Relaxed structures from a DFT study of interstitial H near the interface of orthorhombic Hf0.5Zr0.5O2(100) on amorphous Al2O3

They can include metastable forms and reference structures, such as a clean host or a free molecule. Learned potentials proposed many of the starting structures, and made any amorphous part.

A periodic cell (Al54HHf25O181Zr25, charge +1), relaxed in HSE06:
286
Lattice="11.3069 0 0 0.0483 11.343 0 0 0 24.4208" pbc="T T T"
O 7.138 3.957 0.018
O 6.231 1.599 0.094
O 1.375 3.449 0.149
O 3.64 8.17 0.125
O 7.478 8.685 0.11
O 4.469 10.8 0.125
O 4.716 4.476 0.242
O 8.645 6.122 0.173
O 9.977 10.079 0.348
O 9.065 2.207 0.524
O 11.158 6.523 0.518
O 1.855 11.008 0.707
Zr 6.445 11.11 0.943
Zr 8.889 4.261 1.144
Zr 4.171 6.359 1.059
Zr 1.978 1.813 1.193
Zr 11.105 8.367 1.234
Hf 1.076 5.128 1.423
H 1.239 10.82 1.422
Hf 5.596 3.049 1.48
Hf 7.573 7.221 1.511
Hf 3.386 9.675 1.527
Hf 9.881 0.635 1.552
O 3.821 1.864 1.83
O 8.178 10.987 1.977
O 10.675 4.083 2.085
O 1.575 8.635 2.052
O 5.96 6.187 2.238
O 9.475 7.942 2.409
O 0.47 1.142 2.459
O 2.811 5.657 2.525
O 5.169 10.202 2.483
O 7.354 3.416 2.557
O 6.074 1.23 2.715
O 1.664 3.402 2.756
O 8.395 5.682 2.798
O 3.907 7.994 2.751
O 10.633 10.276 2.823
O 0.41 6.435 3.101
O 7.154 8.544 3.127
O 9.443 1.769 3.222
O 4.917 3.974 3.214
O 2.711 10.899 3.172
Zr 8.848 9.661 3.715
Zr 4.386 0.633 3.767
Zr 11.171 2.901 3.785
Zr 2.142 7.439 3.8
Zr 6.628 5.136 3.874
Hf 7.593 1.835 4.088
Hf 3.113 4.095 4.124
Hf 9.911 6.367 4.086
Hf 5.389 8.64 4.128
Hf 0.852 10.892 4.147
O 3.222 2.029 4.627
O 7.767 11.112 4.636
O 10.05 4.338 4.668
O 5.495 6.616 4.719
O 0.988 8.864 4.663
O 0.191 1.292 5.121
O 2.45 5.838 5.12
O 9.256 8.106 5.086
O 4.737 10.389 5.135
O 6.969 3.534 5.178
O 5.846 1.295 5.381
O 1.352 3.557 5.395
O 8.139 5.828 5.386
O 3.598 8.124 5.39
O 10.415 10.373 5.426
O 8.877 2.031 5.824
O 4.375 4.302 5.837
O 11.163 6.578 5.81
O 6.667 8.86 5.818
O 2.129 11.099 5.849
Zr 1.976 1.799 6.422
Zr 8.772 4.08 6.427
Zr 4.253 6.366 6.425
Zr 11.033 8.627 6.419
Zr 6.54 10.901 6.413
Hf 10.002 0.615 6.736
Hf 0.986 5.146 6.734
Hf 7.792 7.413 6.732
Hf 5.517 2.875 6.756
Hf 3.289 9.693 6.763
O 3.805 1.724 7.307
O 10.607 3.99 7.305
O 6.105 6.265 7.262
O 1.558 8.595 7.306
O 8.344 10.831 7.321
O 0.48 1.116 7.727
O 2.754 5.671 7.706
O 7.284 3.414 7.753
O 9.553 7.952 7.765
O 5.079 10.205 7.805
O 6.164 1.153 8.043
O 8.474 5.671 7.995
O 3.92 7.957 8.01
O 10.669 10.204 8.032
O 1.636 3.392 8.055
O 9.43 1.776 8.479
O 4.925 3.985 8.488
O 0.406 6.296 8.451
O 7.197 8.517 8.459
O 2.718 10.812 8.505
Zr 6.652 5.155 9.023
Zr 2.145 7.378 9.02
Zr 4.415 0.577 9.063
Zr 11.135 2.861 9.058
Zr 8.872 9.708 9.095
Hf 0.853 10.805 9.306
Hf 7.635 1.842 9.428
Hf 3.129 3.993 9.383
Hf 9.912 6.383 9.368
Hf 5.414 8.568 9.42
O 5.404 6.53 9.835
O 0.959 8.803 9.926
O 3.224 1.96 9.956
O 10.103 4.362 10.004
O 7.738 11.164 9.982
O 2.479 5.727 10.24
O 0.225 1.189 10.292
O 7.065 3.588 10.332
O 9.322 8.111 10.419
O 4.764 10.329 10.514
O 8.093 5.88 10.552
O 10.331 10.43 10.633
O 5.763 1.347 10.725
O 1.331 3.474 10.726
O 3.55 8.054 10.667
O 6.803 8.894 11.012
O 8.913 2.017 11.164
O 4.383 4.226 11.234
O 11.144 6.607 11.18
O 2.126 10.919 11.194
Zr 1.88 1.55 11.539
Zr 4.112 6.271 11.646
Zr 8.633 4.153 11.66
Zr 11.074 8.75 11.655
Zr 6.526 10.855 11.709
Hf 0.805 5.043 11.901
Hf 7.886 7.409 11.97
Hf 3.397 9.53 12.123
Hf 10.012 0.604 12.188
Hf 5.317 2.715 12.249
O 5.909 6.842 12.343
O 10.455 4.119 12.662
O 2.361 5.921 12.735
O 8.446 10.679 12.714
O 3.405 1.97 12.785
O 1.512 8.531 12.79
O 0.387 1.64 12.931
O 7.099 3.372 12.961
O 8.316 5.698 13.104
O 9.68 8.081 13.123
O 11.126 10.349 13.111
O 6.094 0.901 13.218
O 5.208 9.783 13.184
O 3.817 7.7 13.435
O 7.392 8.248 13.837
O 9.425 1.97 13.91
O 1.36 3.874 13.918
Al 5.629 7.804 13.894
O 2.87 10.435 13.903
Al 10.964 2.977 13.954
Al 2.108 7.159 14.05
Al 8.668 9.504 14.085
Al 2.875 2.896 14.212
O 4.4 3.791 14.151
Al 1.2 9.913 14.201
Al 7.916 2.726 14.364
O 0.307 6.37 14.467
Al 7.677 5.738 14.75
Al 10.175 7.354 14.736
Al 6.385 0.328 14.85
O 5.924 6.078 14.793
Al 4.206 9.941 15.015
Al 4.467 5.175 15.202
O 1.575 8.423 15.289
O 7.764 10.549 15.26
O 8.086 4.136 15.425
Al 0.954 4.964 15.408
O 2.751 5.82 15.363
O 10.025 9.052 15.393
O 6.979 1.819 15.491
O 5.265 8.523 15.495
O 2.309 2.108 15.576
O 10.797 3.865 15.596
O 0.763 10.974 15.64
O 8.917 6.601 15.733
O 5.045 11.322 15.809
Al 1.619 0.905 16.528
O 3.226 9.931 16.531
Al 10.994 9.967 16.582
Al 9.364 3.977 16.667
Al 2.189 8.643 16.949
O 4.435 4.897 16.956
Al 6.108 8.148 17.003
Al 8.186 10.303 16.955
Al 7.305 1.996 17.185
O 1.156 5.238 17.227
O 9.053 2.323 17.299
O 7.841 8.627 17.327
O 6.639 6.459 17.427
O 9.787 10.893 17.435
Al 2.91 5.67 17.471
Al 4.314 11.003 17.491
O 7.255 0.296 17.729
Al 8.548 6.878 17.655
O 0.423 1.364 17.776
O 3.066 7.39 17.783
O 0.696 9.174 17.81
O 2.753 0.626 17.871
O 6.424 3.215 17.931
Al 5.929 4.861 17.905
O 5.33 9.423 17.932
O 8.971 5.075 17.99
Al 10.057 1.179 18.246
O 10.317 7.145 18.254
Al 0.208 5.857 18.599
O 5.025 0.3 19.008
Al 1.601 1.083 19.184
O 3.078 5.355 19.302
Al 11.327 8.337 19.294
Al 6.852 0.123 19.442
O 1.192 7.013 19.504
Al 4.978 9.228 19.615
O 5.822 4.951 19.667
O 7.961 6.802 19.725
O 10.17 2.13 19.796
O 1.65 2.844 19.751
O 10.835 4.742 19.778
Al 3.036 7.251 19.756
O 8.756 0.211 19.916
Al 9.021 5.141 19.944
O 4.969 7.49 19.875
O 3.202 9.211 19.867
O 0.488 11.189 20.006
O 9.797 8.896 20.106
Al 3.026 3.887 20.235
O 4.417 2.833 20.313
O 8.085 3.712 20.317
Al 6.284 6.463 20.337
Al 4.396 1.085 20.436
O 6.785 1.629 20.376
Al 0.062 3.211 20.415
Al 6.239 3.381 20.433
O 6.397 10.037 20.359
O 2.719 0.554 20.536
Al 8.57 1.995 20.631
Al 10.177 10.587 20.585
Al 2.031 10.244 20.771
O 0.785 8.958 20.993
Al 8.888 7.689 21.132
O 9.312 5.991 21.562
O 3.009 7.184 21.825
O 2.5 4.282 21.943
O 4.974 0.325 21.967
O 7.707 8.68 22.033
O 0.195 2.755 22.126
O 6.383 6.256 22.075
Al 6.27 10.313 22.101
O 6.171 3.534 22.261
O 10.067 10.575 22.327
O 8.702 2.075 22.415
Al 0.268 8.102 22.418
O 0.467 6.354 22.47
O 2.77 10.114 22.454
O 5.268 8.905 22.558
Al 2.128 5.892 22.654
Al 3.572 8.559 22.816
Al 1.769 2.965 22.913
O 9.854 7.989 22.882
Al 3.643 0.153 23.117
Al 6.548 7.773 23.105
Al 7.22 2.515 23.328
Al 10.044 6.011 23.281
Al 10.165 2.484 23.419
Al 6.046 4.984 23.4
Al 8.744 9.544 23.385
O 7.367 10.857 23.39
O 2.696 1.585 23.469
Al 11.256 10.677 23.637
O 10.046 4.244 23.778
O 0.743 9.069 23.797
O 11.128 1.035 24.168
O 5.924 6.666 24.336
O 2.441 5.842 24.381

A periodic cell (Al54HHf25O181Zr25, charge +1), relaxed in HSE06:
286
Lattice="11.3069 0 0 0.0483 11.343 0 0 0 24.4208" pbc="T T T"
O 6.244 1.579 0.111
O 7.103 3.963 0.071
O 3.611 8.196 0.126
O 4.519 10.788 0.068
O 1.386 3.437 0.16
O 4.697 4.498 0.238
O 8.584 6.129 0.177
O 7.474 8.749 0.159
O 10.052 10.191 0.365
O 8.987 2.207 0.479
O 1.863 11.039 0.524
O 11.107 6.385 0.566
Zr 6.465 11.084 0.948
H 1.917 7.934 1.019
Zr 10.857 8.303 1.01
Zr 1.917 1.694 1.135
Zr 8.87 4.274 1.147
Zr 4.167 6.364 1.057
Hf 3.322 9.812 1.445
Hf 5.562 3.022 1.475
Hf 1.08 5.058 1.46
Hf 7.513 7.226 1.522
Hf 9.888 0.66 1.56
O 3.786 1.807 1.803
O 1.519 8.376 1.8
O 8.18 10.988 1.98
O 10.647 4.006 2.066
O 5.905 6.205 2.261
O 9.441 7.933 2.401
O 5.12 10.232 2.445
O 0.438 1.149 2.498
O 2.834 5.64 2.535
O 7.324 3.419 2.568
O 6.06 1.227 2.721
O 3.809 8.054 2.743
O 1.643 3.396 2.785
O 8.361 5.688 2.798
O 10.581 10.286 2.841
O 7.108 8.564 3.116
O 2.651 10.883 3.116
O 9.411 1.778 3.23
O 4.898 3.94 3.216
O 0.413 6.3 3.171
Zr 4.362 0.628 3.741
Zr 8.827 9.666 3.718
Zr 11.159 2.895 3.795
Zr 2.124 7.368 3.825
Zr 6.603 5.119 3.878
Hf 7.571 1.837 4.091
Hf 3.097 4.068 4.127
Hf 9.901 6.344 4.093
Hf 5.33 8.629 4.098
Hf 0.804 10.908 4.099
O 0.961 8.842 4.54
O 3.192 2.005 4.622
O 7.753 11.114 4.638
O 10.015 4.329 4.675
O 5.46 6.607 4.714
O 0.155 1.287 5.135
O 2.442 5.815 5.137
O 9.238 8.095 5.077
O 4.703 10.376 5.107
O 6.946 3.529 5.191
O 5.817 1.283 5.378
O 1.337 3.541 5.413
O 8.112 5.821 5.388
O 3.572 8.104 5.396
O 10.403 10.359 5.426
O 8.849 2.025 5.837
O 4.363 4.287 5.841
O 11.151 6.573 5.819
O 6.636 8.852 5.804
O 2.097 11.078 5.824
Zr 1.957 1.775 6.418
Zr 8.753 4.074 6.431
Zr 4.245 6.353 6.431
Zr 11.014 8.619 6.399
Zr 6.521 10.886 6.399
Hf 9.986 0.608 6.733
Hf 0.971 5.13 6.744
Hf 7.774 7.416 6.72
Hf 3.266 9.688 6.745
Hf 5.503 2.862 6.76
O 3.788 1.712 7.302
O 10.588 3.985 7.311
O 6.093 6.261 7.262
O 1.539 8.578 7.271
O 8.325 10.819 7.313
O 0.465 1.107 7.734
O 2.742 5.658 7.714
O 7.271 3.407 7.768
O 9.543 7.952 7.75
O 5.058 10.199 7.792
O 6.149 1.145 8.044
O 8.459 5.67 7.994
O 3.902 7.952 8.01
O 10.655 10.199 8.03
O 1.617 3.385 8.062
O 9.418 1.765 8.482
O 4.912 3.98 8.489
O 0.395 6.288 8.455
O 7.185 8.515 8.452
O 2.698 10.803 8.492
Zr 6.64 5.151 9.024
Zr 2.133 7.374 9.015
Zr 4.398 0.569 9.054
Zr 11.119 2.855 9.061
Zr 8.859 9.706 9.087
Hf 0.836 10.808 9.302
Hf 7.62 1.841 9.429
Hf 3.114 3.994 9.379
Hf 9.899 6.381 9.361
Hf 5.401 8.566 9.411
O 5.393 6.53 9.831
O 3.213 1.957 9.945
O 0.951 8.802 9.914
O 10.09 4.361 10.003
O 7.735 11.164 9.98
O 2.466 5.73 10.242
O 0.213 1.187 10.301
O 7.042 3.584 10.349
O 9.316 8.109 10.412
O 4.758 10.326 10.508
O 8.082 5.878 10.55
O 10.325 10.426 10.633
O 5.755 1.34 10.721
O 1.325 3.473 10.728
O 3.542 8.054 10.666
O 6.8 8.896 11.005
O 8.907 2.019 11.164
O 4.375 4.231 11.227
O 11.137 6.609 11.18
O 2.124 10.917 11.191
Zr 1.883 1.549 11.535
Zr 4.11 6.273 11.642
Zr 11.073 8.75 11.649
Zr 8.633 4.154 11.661
Zr 6.525 10.855 11.705
Hf 0.807 5.048 11.896
Hf 7.883 7.413 11.963
Hf 3.399 9.532 12.119
Hf 10.015 0.607 12.183
Hf 5.33 2.725 12.23
O 5.909 6.846 12.338
O 10.457 4.122 12.66
O 2.361 5.925 12.735
O 8.444 10.682 12.716
O 3.416 1.976 12.766
O 1.513 8.535 12.788
O 0.391 1.64 12.93
O 7.105 3.377 12.967
O 8.321 5.705 13.1
O 9.681 8.087 13.121
O 11.126 10.35 13.111
O 6.104 0.906 13.216
O 5.213 9.787 13.184
O 3.819 7.703 13.431
O 7.395 8.249 13.836
O 9.432 1.971 13.908
Al 10.971 2.979 13.948
O 1.367 3.875 13.916
Al 5.63 7.806 13.889
O 2.877 10.438 13.904
Al 2.113 7.162 14.048
O 4.409 3.801 14.136
Al 8.673 9.506 14.084
Al 2.889 2.902 14.192
Al 1.206 9.915 14.195
Al 7.922 2.723 14.366
O 0.314 6.375 14.465
Al 7.676 5.738 14.741
Al 10.182 7.358 14.726
Al 6.4 0.324 14.844
O 5.925 6.08 14.784
Al 4.214 9.946 15.016
Al 4.471 5.175 15.199
O 1.589 8.428 15.287
O 7.778 10.545 15.272
O 8.093 4.14 15.416
Al 0.963 4.968 15.405
O 2.753 5.818 15.362
O 10.035 9.051 15.398
O 7.004 1.803 15.499
O 5.268 8.523 15.493
O 2.347 2.095 15.552
O 10.807 3.871 15.59
O 0.78 10.972 15.641
O 8.928 6.598 15.726
O 5.069 11.315 15.817
Al 1.674 0.892 16.511
O 3.238 9.941 16.539
Al 11.01 9.967 16.583
Al 9.371 3.985 16.653
Al 2.205 8.643 16.947
O 4.437 4.892 16.952
Al 6.118 8.141 16.995
Al 8.204 10.302 16.967
Al 7.331 1.983 17.193
O 1.154 5.247 17.229
O 9.08 2.325 17.271
O 7.858 8.62 17.327
O 6.648 6.446 17.396
O 9.81 10.905 17.445
Al 2.915 5.67 17.472
Al 4.346 10.994 17.501
Al 8.551 6.864 17.616
O 0.48 1.385 17.749
O 7.296 0.292 17.776
O 3.085 7.39 17.773
O 0.703 9.161 17.806
O 2.806 0.649 17.865
O 6.457 3.224 17.898
Al 5.934 4.853 17.898
O 5.361 9.416 17.933
O 8.995 5.077 17.988
Al 10.12 1.208 18.19
O 10.298 7.146 18.309
Al 0.212 5.86 18.61
O 5.051 0.241 19.056
Al 1.642 1.1 19.171
O 3.096 5.361 19.3
Al 0.045 8.346 19.31
Al 6.903 0.106 19.496
O 1.21 7.013 19.494
Al 4.998 9.257 19.62
O 5.825 4.931 19.668
O 7.895 6.794 19.674
O 10.174 2.123 19.756
O 1.664 2.857 19.751
O 10.843 4.749 19.803
Al 3.049 7.262 19.75
O 3.211 9.22 19.835
O 4.971 7.506 19.875
Al 9.048 5.167 19.952
O 0.52 11.204 19.979
O 8.755 0.183 20.06
O 9.818 8.942 20.117
O 6.805 1.658 20.348
O 4.427 2.848 20.347
Al 3.034 3.907 20.253
Al 4.41 1.097 20.445
Al 0.067 3.202 20.406
O 8.121 3.748 20.363
Al 6.237 6.442 20.354
O 6.443 10.006 20.408
O 2.738 0.561 20.519
Al 6.261 3.391 20.489
Al 8.588 1.998 20.638
Al 2.049 10.25 20.747
Al 10.247 10.623 20.658
Al 8.787 7.74 20.911
O 0.798 8.957 20.974
O 9.359 6.184 21.541
O 3.041 7.193 21.82
O 2.476 4.342 21.942
O 4.977 0.347 21.976
O 0.198 2.778 22.118
O 6.403 6.259 22.086
O 7.87 8.637 22.096
Al 6.258 10.369 22.137
O 6.23 3.523 22.303
O 8.736 2.063 22.406
Al 0.224 8.202 22.447
O 2.815 10.112 22.404
O 10.314 10.512 22.407
O 0.442 6.444 22.483
O 5.332 8.899 22.566
Al 2.096 5.954 22.662
Al 3.614 8.568 22.804
Al 1.772 3.013 22.912
Al 3.614 0.171 23.118
Al 6.628 7.785 23.123
Al 10.042 6.052 23.319
O 2.723 1.642 23.391
Al 7.305 2.502 23.41
Al 10.177 2.503 23.416
Al 6.055 4.982 23.418
O 9.959 8.029 23.382
Al 8.835 9.611 23.418
O 7.432 10.878 23.36
O 9.982 4.261 23.737
O 0.885 9.031 23.819
Al 0.268 10.735 23.828
O 11.164 1.139 24.229
O 5.933 6.697 24.347
O 2.4 5.892 24.403

A periodic cell (Al54HHf25O181Zr25, net moment 1 μB), relaxed in HSE06:
286
Lattice="11.3069 0 0 0.0483 11.343 0 0 0 24.4208" pbc="T T T"
O 7.153 3.957 0.002
O 6.278 1.593 0.114
O 3.628 8.178 0.127
O 7.38 8.692 0.098
O 4.569 10.753 0.105
O 1.347 3.476 0.163
O 8.649 6.139 0.173
O 4.716 4.451 0.258
O 9.768 10.081 0.261
O 9.144 2.213 0.547
O 11.188 6.633 0.525
O 2.145 11.103 0.649
H 1.232 10.745 0.874
Zr 6.487 11.089 0.94
Zr 8.9 4.257 1.143
Zr 4.171 6.359 1.056
Zr 2.006 1.842 1.201
Zr 11.103 8.599 1.26
Hf 1.033 5.211 1.397
Hf 9.959 0.565 1.538
Hf 5.611 3.04 1.487
Hf 7.599 7.238 1.509
Hf 3.431 9.69 1.549
O 3.851 1.867 1.85
O 8.189 10.989 2.026
O 10.678 4.128 2.099
O 1.62 8.67 2.074
O 5.99 6.19 2.22
O 9.471 7.956 2.42
O 0.51 1.131 2.454
O 2.802 5.673 2.509
O 5.201 10.214 2.512
O 7.372 3.418 2.551
O 6.095 1.24 2.733
O 1.673 3.405 2.767
O 8.406 5.683 2.802
O 3.945 7.98 2.754
O 10.599 10.238 2.855
O 0.433 6.419 3.147
O 7.149 8.538 3.139
O 9.482 1.756 3.221
O 4.925 3.993 3.213
O 2.759 10.891 3.217
Zr 8.822 9.655 3.737
Zr 4.412 0.645 3.78
Zr 11.182 2.903 3.768
Zr 2.153 7.448 3.782
Zr 6.639 5.142 3.863
Hf 7.631 1.83 4.069
Hf 3.112 4.105 4.109
Hf 9.924 6.373 4.07
Hf 5.392 8.646 4.138
Hf 0.882 10.886 4.107
O 3.24 2.042 4.639
O 10.058 4.339 4.674
O 5.507 6.619 4.721
O 0.994 8.864 4.667
O 7.77 11.124 4.667
O 0.219 1.286 5.105
O 2.467 5.841 5.12
O 9.263 8.1 5.102
O 6.989 3.53 5.164
O 4.752 10.395 5.162
O 5.857 1.301 5.392
O 1.359 3.561 5.4
O 8.142 5.829 5.388
O 3.606 8.13 5.393
O 10.422 10.376 5.43
O 8.9 2.034 5.825
O 4.388 4.307 5.838
O 11.165 6.58 5.824
O 6.686 8.866 5.825
O 2.131 11.096 5.851
Zr 1.983 1.798 6.407
Zr 8.782 4.082 6.412
Zr 4.258 6.364 6.416
Zr 11.042 8.633 6.409
Zr 6.546 10.91 6.421
Hf 10.019 0.612 6.723
Hf 5.525 2.879 6.743
Hf 0.991 5.149 6.724
Hf 7.806 7.412 6.729
Hf 3.296 9.697 6.761
O 3.813 1.723 7.313
O 10.614 3.994 7.31
O 6.11 6.269 7.265
O 1.565 8.597 7.312
O 8.355 10.838 7.333
O 0.486 1.12 7.724
O 7.287 3.416 7.744
O 2.758 5.673 7.705
O 9.559 7.955 7.773
O 5.084 10.204 7.821
O 6.171 1.153 8.047
O 8.481 5.671 7.995
O 3.926 7.956 8.012
O 10.678 10.204 8.033
O 1.644 3.39 8.056
O 9.437 1.778 8.482
O 4.929 3.985 8.491
O 0.412 6.293 8.46
O 7.202 8.516 8.467
O 2.723 10.815 8.511
Zr 11.139 2.864 9.048
Zr 6.654 5.157 9.013
Zr 2.148 7.378 9.015
Zr 4.418 0.582 9.06
Zr 8.879 9.709 9.088
Hf 0.857 10.803 9.302
Hf 7.642 1.84 9.419
Hf 3.132 3.994 9.375
Hf 9.915 6.385 9.363
Hf 5.415 8.569 9.416
O 5.406 6.529 9.838
O 0.959 8.803 9.929
O 3.228 1.963 9.963
O 10.108 4.363 10.01
O 7.739 11.162 9.988
O 2.485 5.725 10.237
O 0.226 1.185 10.288
O 7.074 3.586 10.321
O 9.319 8.111 10.421
O 4.763 10.331 10.522
O 8.092 5.88 10.551
O 10.328 10.429 10.632
O 5.763 1.349 10.725
O 1.33 3.473 10.724
O 3.549 8.055 10.67
O 6.797 8.893 11.021
O 8.912 2.014 11.167
O 4.384 4.225 11.24
O 11.143 6.607 11.183
O 2.127 10.917 11.199
Zr 1.877 1.548 11.533
Zr 4.11 6.269 11.643
Zr 8.63 4.15 11.653
Zr 11.069 8.747 11.651
Zr 6.525 10.854 11.705
Hf 0.797 5.038 11.896
Hf 7.88 7.405 11.967
Hf 3.397 9.528 12.125
Hf 10.009 0.599 12.182
Hf 5.306 2.707 12.247
O 5.904 6.839 12.347
O 10.447 4.116 12.664
O 2.353 5.919 12.73
O 8.442 10.678 12.719
O 3.395 1.964 12.791
O 1.508 8.527 12.789
O 0.382 1.637 12.927
O 7.091 3.364 12.955
O 8.306 5.69 13.104
O 9.669 8.074 13.116
O 11.122 10.344 13.107
O 6.078 0.893 13.215
O 5.204 9.777 13.197
O 3.811 7.695 13.436
O 7.384 8.241 13.838
O 9.421 1.961 13.91
O 1.349 3.875 13.911
Al 5.622 7.803 13.897
O 2.862 10.429 13.908
Al 10.957 2.97 13.951
Al 2.099 7.154 14.045
Al 8.654 9.499 14.087
Al 2.859 2.892 14.212
O 4.387 3.782 14.158
Al 1.192 9.906 14.198
Al 7.91 2.715 14.356
O 0.292 6.365 14.466
Al 7.666 5.724 14.748
Al 10.155 7.345 14.729
Al 6.362 0.316 14.847
O 5.914 6.068 14.791
Al 4.192 9.934 15.025
Al 4.452 5.172 15.199
O 1.567 8.418 15.284
O 7.737 10.534 15.26
O 8.081 4.121 15.421
Al 0.939 4.959 15.403
O 2.738 5.818 15.356
O 10.01 9.042 15.381
O 6.97 1.806 15.478
O 5.252 8.514 15.504
O 2.267 2.113 15.572
O 10.787 3.852 15.595
O 0.743 10.967 15.632
O 8.897 6.595 15.728
O 5.021 11.324 15.812
Al 1.569 0.914 16.524
O 3.214 9.923 16.54
Al 10.967 9.965 16.573
Al 9.353 3.948 16.672
Al 2.17 8.64 16.947
O 4.414 4.89 16.95
Al 6.082 8.142 17.021
Al 8.148 10.292 16.959
Al 7.284 1.984 17.174
O 1.143 5.234 17.217
O 9.027 2.303 17.315
O 7.817 8.614 17.33
O 6.617 6.447 17.428
O 9.751 10.877 17.416
Al 2.894 5.67 17.467
Al 4.282 11.011 17.5
O 7.199 0.286 17.717
Al 8.53 6.861 17.654
O 0.365 1.357 17.769
O 3.056 7.389 17.772
O 0.673 9.17 17.795
O 2.709 0.629 17.858
O 6.394 3.2 17.909
Al 5.907 4.846 17.901
O 5.322 9.437 17.946
O 8.96 5.06 17.981
O 10.303 7.138 18.229
Al 10.004 1.145 18.296
Al 0.192 5.856 18.585
O 4.976 0.322 19.024
Al 1.545 1.084 19.168
O 3.062 5.359 19.293
Al 11.302 8.333 19.278
Al 6.799 0.143 19.436
O 1.176 7.016 19.483
Al 4.963 9.227 19.63
O 1.63 2.853 19.728
O 5.794 4.933 19.659
O 7.953 6.772 19.713
O 8.761 0.248 19.815
O 10.163 2.156 19.817
O 10.824 4.752 19.771
Al 3.02 7.255 19.75
Al 9.008 5.132 19.949
O 4.962 7.486 19.854
O 3.182 9.212 19.854
O 0.427 11.178 19.965
O 9.756 8.878 20.066
Al 3.006 3.89 20.226
O 4.388 2.828 20.312
O 8.054 3.713 20.31
Al 6.268 6.446 20.325
O 6.78 1.622 20.402
Al 0.059 3.232 20.424
Al 6.21 3.369 20.447
O 6.36 10.074 20.388
O 2.642 0.551 20.515
Al 4.312 1.083 20.46
Al 10.125 10.569 20.529
Al 8.563 2.013 20.638
Al 2.002 10.238 20.767
O 0.748 8.961 20.968
Al 8.883 7.66 21.131
O 9.305 5.968 21.566
O 2.989 7.199 21.8
O 2.485 4.306 21.923
O 4.863 0.349 21.997
O 7.664 8.601 22.008
O 0.2 2.791 22.131
O 6.337 6.221 22.055
Al 6.136 10.37 22.121
O 9.925 10.581 22.249
O 6.145 3.514 22.265
O 8.708 2.097 22.421
Al 0.25 8.121 22.414
O 2.756 10.108 22.436
O 0.463 6.377 22.464
O 5.225 8.887 22.509
Al 2.121 5.91 22.64
O 9.834 7.995 22.833
Al 3.541 8.561 22.819
Al 1.767 3.011 22.931
Al 6.49 7.751 23.075
Al 3.554 0.14 23.219
Al 7.215 2.515 23.322
Al 10.052 6.048 23.304
Al 8.633 9.52 23.323
O 7.308 10.853 23.34
Al 10.181 2.507 23.432
Al 6.024 4.966 23.401
O 2.739 1.671 23.464
Al 11.061 10.68 23.575
O 0.692 9.175 23.735
O 10.068 4.275 23.791
O 11.14 1.013 24.102
O 5.889 6.638 24.305
O 2.462 5.847 24.353
